First-principles data

Task: estimate the r²SCAN+rVV10 result for a surface O atom (bonded to 3 Hf, and to Mo of the adsorbate; 1.0 Å below the adsorbate-free surface's top heavy atom) beside intact adsorbed MoO2Cl2 on pristine (-111) facet of m-HfO2 (at a coverage of 0.76/nm²).
Answer: shortest bond length O-Hf 2.12 Å, longest bond length O-Hf 2.21 Å and bond length O-Mo (to the adsorbate) 2.41 Å

Q: What does PBEsol on r²SCAN geometries give for slip by 1/6[11-2] on (111) in Ge (germanium) (#227) (glide set, 3% compressive strain normal to the slip plane, including the work done against the constant normal stress) (remark: not checked against measurements)?
A: The unstable stacking fault energy (relaxed only along the normal) is 1649 mJ/m² and the fault energy after the whole slip (relaxed only along the normal) is 88.6 mJ/m².

Task: estimate the r²SCAN+rVV10 result for Si2H6 on an otherwise clean Co(0001) surface (adsorbed as the whole molecule, 1.19 per square nanometre) (remark: partly dissociated, with a bond stretched by over 18%; at best metastable, as a reacted form is lower in r2SCAN+rVV10).
Answer: work function change on adsorption -0.70 eV and magnitude of the adsorbate's Hirshfeld spin moment 0.14 μB

Task: estimate the harmonic transition-state theory on optB88-vdW//rev-vdW-DF2 result for the surface reaction Zn(C2H5)2(ads) + MoF6(ads) → Zn(C2H5)2F(ads) + MoF5(ads) on Mo(110) (remark: the same calculation in rev-vdW-DF2 missed its lab check on barriers; a bond is so stretched that an adsorbate may be little more than its pieces; the path may rise further; only an estimate, as no saddle converged; further bonds break past the saddle).
Answer: log10 of the backward rate constant in s⁻¹ (300 °C, per site at unit coverages) -1.6

Task: estimate the PBE0-D3(BJ)/SMD//B3LYP-D4 result for the aqueous cleavage of the Zn-O bond of Zn(OH)(H2O)2-OIn(OH)2(H2O) (a cluster model of an oxide of In, Ga, Zn or Sn, such as IGZO or ITO) by H2O2 (keeping its O-O bond) (3 further explicit waters, etchant at 1 mol/L, a path on which the metal first binds the new group) (remark: this method missed its lab check; the change with temperature is unreliable; the metal has fewer neighbors than in many solids, so may react far more easily than its film; the metal may hold too few waters; ωB97M-V's barriers on metals are below measured ones; forms with a further bridge, which can be much lower, were left out).
Answer: log10 of the Eyring rate per bond in s⁻¹ (80 °C, 1 mol/L of etchant) 7.0

Task: estimate the r²SCAN + T-matrix and Boltzmann transport result for In at the Be position in wurtzite beryllium oxide (#186) ([defect] = 1×10²⁰ cm⁻³, q = -1, ignoring scattering from mobile carriers) (remark: this method missed its lab check on dopants that give free carriers).
Answer: mean phonon-defect scattering rate from the mass change alone (3 THz) 21 ns⁻¹, mean phonon-defect scattering rate from the mass change alone (4 THz) 310 ns⁻¹, mean phonon-defect scattering rate from the mass change alone (6 THz) 140 ns⁻¹, mean phonon-defect scattering rate from the mass change alone (8 THz) 58 ns⁻¹, mean phonon-defect scattering rate from the mass change alone (12 THz) 48 ns⁻¹ and mean phonon-defect scattering rate from the mass change alone (16 THz) 59 ns⁻¹

Q: What does hybrid DFT (HSE06) give for an O atom (bonded to 4 Hf at 2.07 to 2.42 Å; 4.0 Å from the defect's centre; 2.9 Å into the amorphous HfO2 from the interface) at a Si dangling bond (backed by three Si) with Sb in place of the Si (charge 0; 0.3 Å into the Si from the interface) in a stack of HfO2 on Si(001) (remark: one small model of the interface)?
A: The intrinsic-atomic-orbital (IAO) charge of O (ground state) is -0.84 e.

Task: estimate the r²SCAN+rVV10 result for the reaction HfCp(NMe2)3 → Hf(C5H5)(NMe2)2* + NMe2* (HfCp(NMe2)3 = (cyclopentadienyl)tris(dimethylamido)hafnium) at a full inhibitor layer of butylamine (bound by BuNH2 → C4H10N* + ½ H2; 2.5 per nm²) on clean (0001) facet of Ru (cell footprint 1.57 nm²) (remark: not checked against measurements; the inhibitors move aside, over an unknown barrier).
Answer: reaction energy (from the separated reactants to the adsorbed products) 0.03 eV

Q: What does HSE06 (relaxed in HSE06) give for O-site N in amorphous Ga-Zn mixed oxide ([Ga]:[Zn] = 2:1) (3-fold O site, pre-defect bonds to Ga of 1.89/1.93/1.96 Å) (remark: a learned potential made the glass; not checked against measurements, and a related check on crystals missed; the RPA puts such levels lower in energy; one site in one model; includes a lasting rearrangement of the glass)?
A: The transition level below conduction band (+1/-1) is 1.50 eV.

Task: estimate the optB88-vdW on rev-vdW-DF2 geometries result for an ordered monolayer of the thiol C4H10S (R-SH → RS* + H*, R = butyl, H* on a surface anion) on (-111) face of bare monoclinic ZrO2 (areal density 4.51 nm⁻², 2-molecule supercell) (remark: this kind of calculation missed its lab check; such changes were mostly too negative; protons moved, so the layer isn't quite the equation's product).
Answer: change in work function on coating (the step in the vacuum level, with no band bending) -0.78 eV

Task: estimate the CCSD(T)//ωB97X-D3(BJ) result for the gas-phase dissociative ionization e⁻ + SeOBr2 → SeBr2⁺ + O + 2 e⁻ (remark: not checked against measurements).
Answer: thermochemical threshold energy at 0 K 12.53 eV

Q: What does ωB97M-V/SMD//B3LYP-D4 give for the aqueous oxidation of the Ge-H bond of GeH(SiH3)F-H (a cluster model of SiGe) by peracetic acid (3 further explicit waters, etchant at 1 mol/L, an alternative to the lowest path found, one-step oxidation) (remark: this method missed its lab check; probably too high, as this functional overestimates saddles with a long O-O bond; ωB97M-V's barriers for Ge and SiGe are far above those from measured etch rates)?
A: The Gibbs energy barrier at 25 °C (largest rise from the reactants or any minimum reached first) is 131.1 kJ/mol.

Task: estimate the RPBE-D3//r²SCAN+rVV10 result for HCl precursor or reactant on an unpassivated β-Ga2O3(010) surface (adsorbed as the whole molecule, 0.73 per square nanometre) (remark: not checked against measurements; the surface is metastable, as it has a lower form; at best metastable, as a reacted form is lower in r2SCAN+rVV10).
Answer: adsorption energy (negative if bound) -0.21 eV

Task: estimate the hybrid DFT (HSE06) result for wurtzite Al0.75Sc0.25N with Mg on 18.8% of the cation sites and compensating vacancies on 6.25% of the N sites (zero stress, one Al27Sc12Mg9N45 special quasirandom structure (SQS)) (remark: the same calculation in r2SCAN+rVV10 missed its lab check).
Answer: optical permittivity perpendicular to c 4.68 and optical permittivity along c 5.03

Task: estimate the r²SCAN on HSE06 geometries result for As on Si's site next to As on Si's site in alpha-quartz SiO2 (P3221) (charge +1, spin 1/2, about C1 symmetry, nucleus: O with 1 Si at 1.64 Å and 1 As at 1.72 Å, 1.72 Å from the atom with the most spin) (remark: this charge is never the stable one).
Answer: quadrupole coupling eQVzz/h of ¹⁷O -8.00 MHz and net spin on the atom (in its Voronoi cell) 0.048 electrons

Task: estimate the transition-state theory on HSE06-D3(BJ)//r²SCAN+rVV10 result for the reaction GeCl2(g) + Cl* → GeCl3* (insertion in a surface bond) at a surface Ge atom next to Si on Cl-saturated Si(001)-(2×1) surface (calculated in a cell of 2.36 square nanometers) (remark: not checked against measurements).
Answer: log10 of the rate of crossing the barrier in s⁻¹ (from the gas at 1 Torr, per free site, 400 °C) -1.3, log10 of the rate of crossing the barrier in s⁻¹ (from the gas at 1 Torr, per free site, 600 °C) -0.7, log10 of the rate of crossing the barrier in s⁻¹ (from the gas at 1 Torr, per free site, 800 °C) -0.3, log10 of the rate of crossing the barrier in s⁻¹ (from the gas at 1 Torr, per free site, 1000 °C) 0.0, log10 of the rate constant of crossing the barrier in s⁻¹ (from the adsorbed state, 400 °C) 6.5 and log10 of the rate constant of crossing the barrier in s⁻¹ (from the adsorbed state, 600 °C) 7.6